First-principles data

| Crystal | Symmetry | Case | Method | Remark | Result |
|---|---|---|---|---|---|
| rhombohedral Ca$_{3}$Ta$_{3}$WN$_{8}$ | No. 166 | C$_{\mathrm{N}}$ defect (6-fold site), 1 in 16 | HSE12s | - | N(E) within ~0.4 eV of E$_{F}$ 0.291 states/eV per atom |
| orthorhombic Mg$_{5}$Pd$_{2}$Cu | No. 55 | Ca$_{\mathrm{Mg}}$ defect (13-fold site), 1 in 20 | r²SCAN+rVV10 | - | N(E) within ~0.4 eV of E$_{F}$ 0.326 states/eV per atom |
| Ru5Pt7 | Cm | neutral Pt vacancy (site 1 of 7), 36-atom cell | HSE06 | - | N(E) within ~0.4 eV of E$_{F}$ 0.708 states/eV per atom |
| tetragonal Ta$_{2}$Mn | No. 139 | - | r²SCAN+SOC | - | N(E) within ~0.4 eV of E$_{F}$ 0.392 states/eV per atom |
| Ti5Nb3C2N6 | Pm | Sb substituting for Nb (next to 1 C and 5 N), 1 in 6 | PBEsol | - | N(E) within ~0.4 eV of E$_{F}$ 0.395 states/eV per atom |
| tetragonal MgInAl | No. 129 | Al$_{\mathrm{In}}$[0] defect, 54-atom cell | PBEsol | doubtful | N(E) within ~0.4 eV of E$_{F}$ 0.479 states/eV per atom |
| tetragonal PtNi$_{3}$Al$_{4}$ | No. 139 | Vac$_{\mathrm{Al}}$[0] defect, 32-atom cell | r²SCAN+rVV10 | - | N(E) within ~0.4 eV of E$_{F}$ 0.452 states/eV per atom |
| monoclinic Li$_{2}$Ta$_{3}$N$_{5}$ | No. 12 | - | r²SCAN+SOC | - | N(E) within ~0.4 eV of E$_{F}$ 0.166 states/eV per atom |
| tetragonal Ca$_{2}$Ir$_{2}$GaSi | No. 99 | Si$_{\mathrm{Ga}}$[0] defect, 24-atom cell | PBEsol | - | N(E) within ~0.4 eV of E$_{F}$ 0.434 states/eV per atom |
| trigonal SnSi$_{5}$ | No. 156 | Si$_{\mathrm{Sn}}$[0] defect (site 2 of 2), 36-atom cell | OFR2 | - | N(E) within ~0.4 eV of E$_{F}$ 0.083 states/eV per atom |
| tetragonal ZrPd$_{5}$Ag$_{2}$ | No. 139 | H$_{\mathrm{i}}$[0] defect, 32-atom cell | HSE12s | - | N(E) within ~0.4 eV of E$_{F}$ 0.289 states/eV per atom |
| D019 MoCo$_{3}$ | - | Au$_{\mathrm{Mo}}$ defect, 1 in 6 | PBEsol | - | N(E) within ~0.4 eV of E$_{F}$ 1.076 states/eV per atom; degree of spin polarisation around E$_{F}$ -15.20 %; total magnetization of the cell 10.3 μ_B; max. atomic spin moment m$_{s}$ 0.866 μ_B |
| tetragonal Hf$_{4}$ZrN$_{4}$ | No. 87 | - | GAM | - | N(E) within ~0.4 eV of E$_{F}$ 0.379 states/eV per atom |
| orthorhombic IrNi$_{3}$Ge$_{2}$ | No. 26 | - | r²SCAN+rVV10 | - | N(E) within ~0.4 eV of E$_{F}$ 0.383 states/eV per atom |
| Zr4RuPd | P4/mmm | - | MS2 | - | N(E) within ~0.4 eV of E$_{F}$ 0.784 states/eV per atom |
| Co5Ag3 | Cmmm | - | LDA | - | N(E) within ~0.4 eV of E$_{F}$ 1.221 states/eV per atom; degree of spin polarisation around E$_{F}$ -74.78 %; max. atomic spin moment m$_{s}$ 1.689 μ_B; MCA energy (positive for easy-axis anisotropy) 0.025 meV per atom; volumetric magnetocrystalline anisotropy K$_{mc}$ (positive for easy axis, negative for easy plane) 0.323 MJ/m³; orbital magnetic moment of the most magnetic element 0.111 μ_B |
| orthorhombic SnSi$_{3}$C | No. 44 | Ge$_{\mathrm{C}}$ defect (next to 4 Sn), 1 in 10 | SG4 | - | N(E) within ~0.4 eV of E$_{F}$ 0.131 states/eV per atom |
| rhombohedral Hf$_{3}$Zr$_{3}$TaN$_{8}$ | No. 166 | Ta$_{\mathrm{Zr}}$[0] defect, 30-atom cell | r2SCAN | - | N(E) within ~0.4 eV of E$_{F}$ 0.298 states/eV per atom |
| Y8CTe3S3 | R-3m | - | HSE12s | - | N(E) within ~0.4 eV of E$_{F}$ 0.383 states/eV per atom |
| orthorhombic Fe$_{4}$Co$_{3}$Ni | No. 47 | Co$_{\mathrm{Ni}}$[0] defect, 32-atom cell | r²SCAN+rVV10 | - | N(E) within ~0.4 eV of E$_{F}$ 0.610 states/eV per atom; degree of spin polarisation around E$_{F}$ -56.03 %; total magnetization of the cell 74.24 μ_B; max. atomic spin moment m$_{s}$ 3.107 μ_B |
| orthorhombic Cr$_{5}$Pt$_{3}$ | No. 65 | Fe$_{\mathrm{Pt}}$ defect (next to 8 Cr and 4 Pt), 1 in 12 | PBEsol | doubtful | N(E) within ~0.4 eV of E$_{F}$ 0.975 states/eV per atom; degree of spin polarisation around E$_{F}$ 5.91 %; total magnetization of the cell 10.18 μ_B; max. atomic spin moment m$_{s}$ 2.179 μ_B |
| orthorhombic ThNpO$_{2}$Se$_{2}$ | No. 74 | - | PBEsol | doubtful | N(E) within ~0.4 eV of E$_{F}$ 0.991 states/eV per atom; degree of spin polarisation around E$_{F}$ 98.15 % |
| Ru | - | Ga$_{\mathrm{Ru}}$ defect, 1 in 36 | r2SCAN | - | N(E) within ~0.4 eV of E$_{F}$ 0.807 states/eV per atom |
| monoclinic Hf$_{8}$C$_{4}$N$_{3}$ | No. 12 | Nb$_{\mathrm{Hf}}$ defect (next to 4 C and 1 N), 1 in 16 | BEEF-vdW | - | N(E) within ~0.4 eV of E$_{F}$ 0.245 states/eV per atom |
| orthorhombic VCr$_{5}$ | No. 65 | Va$_{\mathrm{Cr}}$[0] defect (next to 4 Cr and 4 V), 24-atom cell | HISS | - | N(E) within ~0.4 eV of E$_{F}$ 0.449 states/eV per atom |
| Sr2MoAlO6 | Fm-3m | - | LDA | - | N(E) within ~0.4 eV of E$_{F}$ 0.411 states/eV per atom; degree of spin polarisation around E$_{F}$ 22.67 %; max. atomic spin moment m$_{s}$ 0.470 μ_B |
| tetragonal Nb$_{3}$Si$_{2}$ | No. 127 | Zr$_{\mathrm{Nb}}$ defect (6-fold site), 1 in 18 | PBEsol | - | N(E) within ~0.4 eV of E$_{F}$ 0.578 states/eV per atom |
| tetragonal Ba$_{2}$FeBiO$_{6}$ | No. 139 | H$_{\mathrm{i}}$[0] defect, 30-atom cell | PBEsol | not the ground state | N(E) within ~0.4 eV of E$_{F}$ 0.358 states/eV per atom; degree of spin polarisation around E$_{F}$ -76.03 %; total magnetization of the cell 8.016 μ_B; max. atomic spin moment m$_{s}$ 2.225 μ_B |
| orthorhombic Nb$_{3}$As$_{2}$P | No. 44 | P$_{\mathrm{As}}$[0] defect (site 2 of 3), 36-atom cell | r²SCAN+SOC | - | N(E) within ~0.4 eV of E$_{F}$ 0.244 states/eV per atom |
| monoclinic AgSn$_{4}$ | No. 12 | - | r2SCAN | - | N(E) within ~0.4 eV of E$_{F}$ 0.420 states/eV per atom |
| La2IrRhP2O2 | P-4m2 | - | SOGGA11 | - | N(E) within ~0.4 eV of E$_{F}$ 0.448 states/eV per atom |
| tetragonal Co$_{3}$AgCu$_{3}$ | No. 107 | Li$_{\mathrm{Cu}}$ defect (next to 4 Co and 8 Cu), 1 in 15 | r²SCAN+rVV10 | - | N(E) within ~0.4 eV of E$_{F}$ 0.520 states/eV per atom; degree of spin polarisation around E$_{F}$ -50.05 %; total magnetization of the cell 27.64 μ_B; max. atomic spin moment m$_{s}$ 1.953 μ_B |